Calculations on an In atom (with a share of the trapped electrons; neighbours O at 2.08, 2.11 and 2.27 Å; nearest metal Ga at 2.65 Å; 1.47 Å from the defect) at an O vacancy with one H 3.3 Å away (charge -1; as H on metal; the missing O was bonded to 1 In and 2 Ga; the metals nearest to the vacant site are In at 1.5 Å, Ga at 1.7 Å, Ga at 2.7 Å, Ga at 3.5 Å and In at 3.7 Å) in amorphous In-Ga oxide (In:Ga = 1:1) with DFT (r2SCAN) (remark: not checked against measurements; a learned potential made the glass; metals trap two of the electrons, and in HSE06 such forms are almost never as stable as charge +1; without the cell's charged background, about 0.2 eV higher per unit of positive charge; with the core hole its sign may differ) yield an initial-state ΔBE(In 1s) vs. the In mean in the defect-free film of 0.17 eV and a ΔE_B(In 1s, initial state) with respect to the same site in the defect-free cell of 0.40 eV.

With DFT (r2SCAN), we obtain for an In atom (bonded to 4 O; 3.99 Å from the defect) at an O vacancy (charge +2; the missing O was bonded to 3 In; nearest metals In at 2.3 Å, In at 2.4 Å, In at 3.3 Å, In at 3.4 Å and In at 4.0 Å) in amorphous In2O3 (remark: not checked against measurements; a learned potential made the glass; includes a lasting rearrangement of the glass; without the cell's charged background, about 0.2 eV higher per unit of positive charge; with the core hole its sign may differ) an initial-state ΔBE(In 1s) vs. the In mean in the defect-free film of 0.14 eV and a ΔE_B(In 1s, initial state) with respect to the same site in the defect-free cell of -0.20 eV.

Calculations on an In atom (bonded to 5 O; 3.15 Å from the defect) at an O vacancy with one H 3.7 Å away (charge -1; as H on metal; the missing O was bonded to 3 In; the metals nearest to the vacant site are In at 1.9 Å, In at 2.0 Å, In at 2.4 Å, In at 2.7 Å and Zn at 4.0 Å) in amorphous In-Zn-O with In:Zn = 5:1 with DFT (r2SCAN) (remark: not checked against measurements; a learned potential made the glass; the structure isn't a minimum in HSE06; it may ionize in a larger cell; metals trap two of the electrons, and in HSE06 such forms are almost never as stable as charge +1; without the cell's charged background, about 0.2 eV higher per unit of positive charge; with the core hole its sign may differ) yield an initial-state ΔBE(In 1s) vs. the In mean in the defect-free film of -0.06 eV and a ΔE_B(In 1s, initial state) with respect to the same site in the defect-free cell of 0.03 eV.

With DFT (r2SCAN), we obtain for an In atom (bonded to 5 O; 3.41 Å from the defect) at an O vacancy with one H 2.8 Å away (charge -1; as H on metal; the missing O was bonded to 1 In, 1 Ga and 2 Zn; the metals nearest to the vacant site are Ga at 1.5 Å, In at 1.8 Å, Zn at 2.7 Å, Zn at 2.9 Å and Zn at 3.0 Å) in amorphous InGaZnO_x (In/Ga/Zn molar ratio 3/1/2) (remark: not checked against measurements; a learned potential made the glass; it may ionize in a larger cell; metals trap two of the electrons, and in HSE06 such forms are almost never as stable as charge +1; without the cell's charged background, about 0.2 eV higher per unit of positive charge; with the core hole its sign may differ) an initial-state ΔBE(In 1s) vs. the In mean in the defect-free film of 0.28 eV and a ΔE_B(In 1s, initial state) with respect to the same site in the defect-free cell of -0.08 eV.

With DFT (r2SCAN), we obtain for an In atom (with a share of the trapped electrons; neighbours O at 2.14, 2.19, 2.24 and 2.25 Å; nearest metal In at 2.91 Å; 2.26 Å from the defect) at an O vacancy holding one H (charge -1; as H on metal; the missing O was bonded to 2 In and 2 Zn; nearest metals Zn at 1.7 Å, Zn at 2.0 Å, In at 2.3 Å, In at 2.4 Å and Ga at 3.5 Å) in amorphous In-Ga-Zn oxide (In:Ga:Zn = 5:1:3) (remark: not checked against measurements; a learned potential made the glass; it may ionize in a larger cell; metals trap two of the electrons, and in HSE06 such forms are almost never as stable as charge +1; without the cell's charged background, about 0.2 eV higher per unit of positive charge; with the core hole its sign may differ) an initial-state ΔBE(In 1s) vs. the In mean in the defect-free film of 0.43 eV and a ΔE_B(In 1s, initial state) with respect to the same site in the defect-free cell of 0.11 eV.

Calculations on an In atom (bonded to 5 O; 3.42 Å from the defect) at an O vacancy with one H 2.1 Å away (charge -1; as H on metal; the missing O was bonded to 1 In and 3 Zn; the metals nearest to the vacant site are Zn at 1.6 Å, Zn at 1.9 Å, In at 2.0 Å, Zn at 2.7 Å and Zn at 3.3 Å) in amorphous InGaZnO_x (In/Ga/Zn molar ratio 3/1/1) with DFT (r2SCAN) (remark: not checked against measurements; a learned potential made the glass; it may ionize in a larger cell; metals trap two of the electrons, and in HSE06 such forms are almost never as stable as charge +1; without the cell's charged background, about 0.2 eV higher per unit of positive charge; with the core hole its sign may differ) yield an initial-state ΔBE(In 1s) vs. the In mean in the defect-free film of 0.32 eV and a ΔE_B(In 1s, initial state) with respect to the same site in the defect-free cell of -0.05 eV.

With DFT (r2SCAN), we obtain for an In atom (bonded to 5 O; to 6 O without the defect; 2.39 Å from the defect) at an O vacancy (charge +2; the missing O was bonded to 1 In and 2 Ga; nearest metals Ga at 1.8 Å, In at 2.4 Å, Ga at 2.7 Å, Ga at 3.2 Å and In at 3.6 Å) in amorphous InGaZnO_x (In/Ga/Zn molar ratio 1/1/2) (remark: not checked against measurements; a learned potential made the glass; without the cell's charged background, about 0.2 eV higher per unit of positive charge; with the core hole its sign may differ) an initial-state ΔBE(In 1s) vs. the In mean in the defect-free film of 0.04 eV and a ΔE_B(In 1s, initial state) with respect to the same site in the defect-free cell of 0.36 eV.

With DFT (r2SCAN), we obtain for an In atom (bonded to 6 O; 3.97 Å from the defect) at an O vacancy with one H 4.2 Å away (charge -1; as H on metal; the missing O was bonded to 2 In and 2 Ga; the metals nearest to the vacant site are In at 1.6 Å, Zn at 1.8 Å, Ga at 1.9 Å, Ga at 3.1 Å and Ga at 3.6 Å) in amorphous In-Ga-Zn oxide (In:Ga:Zn = 2:3:1) (remark: not checked against measurements; a learned potential made the glass; it may ionize in a larger cell; metals trap two of the electrons, and in HSE06 such forms are almost never as stable as charge +1; without the cell's charged background, about 0.2 eV higher per unit of positive charge; with the core hole its sign may differ) an initial-state ΔBE(In 1s) vs. the In mean in the defect-free film of -0.17 eV and a ΔE_B(In 1s, initial state) with respect to the same site in the defect-free cell of -0.08 eV.